| compound | space group | system | method | remark | vacuum work function [eV] |
|---|---|---|---|---|---|
| Co2Se3 | - | (0001)-oriented film, about 10 Å thick, with Mn for the outermost Co | hybrid DFT (HSE06) | doubtful: the cells may differ in a second way, such as a distortion that only some of them made, so their differences needn't come from the stated change | 5.60 |
| CaNi4Si2 | P42/mnm | (001) surface, 9.0 Å film | SCAN+rVV10 | - | 4.03 |
| Ti2In2N | R-3m | (10-11) surface, 5.4 Å film | DFT-PBEsol | - | 3.54 |
| CrRh8 | I4/mmm | (100) surface, 8.0 Å film | HISS | - | 4.03 |
| Ni2Ag2In5Bi | P3m1 | (11-20)-oriented surface, 4.5 Å film | r2SCAN+rVV10 | - | 4.11 |
| Ti5In2Bi | I4/mmm | (100)-oriented surface, 4.2 Å film | HISS | - | 4.21 |
| Ni2SnSb | P-6m2 | (11-20) surface, 9.8 Å film | vdW-DF | - | 4.43 |
| Ta3WMo | C2/m | (001) surface, 11.1 Å film | r2SCAN+SOC | - | 4.09 |
| BaScAu | P4/nmm | (101) surface, 12.1 Å film | DFT-PBEsol | - | 3.14 |
| V2MoAu | P4/nmm | (001)-oriented surface, 12.3 Å film | DFT-PBEsol | - | 4.99 |
| BaIr2 | P4332 | (001) surface, 10.0 Å film | DFT (r2SCAN) | - | 3.33 |
| Zr4SnC2Sb | P-6m2 | (11-20)-oriented surface, 8.4 Å film | hybrid DFT (HSE06) | - | 3.67 |
| SrCa3Rh | P-1 | (001)-oriented surface, 7.0 Å film | hybrid DFT (HSE06) | - | 2.59 |
| FeCo5 | P-62m | (10-10)-oriented surface, 3.7 Å film | DFT-PBEsol | - | 4.46 |
| BaMg3 | Fm-3m | (110)-oriented surface, 11.0 Å film | hybrid DFT (HSE06) | - | 2.43 |
| Ag8Cu | - | (100)-oriented film, about 9 Å thick ({731} on the underlying cubic axes), with Pd for the outermost Ag | WC | - | 4.46 |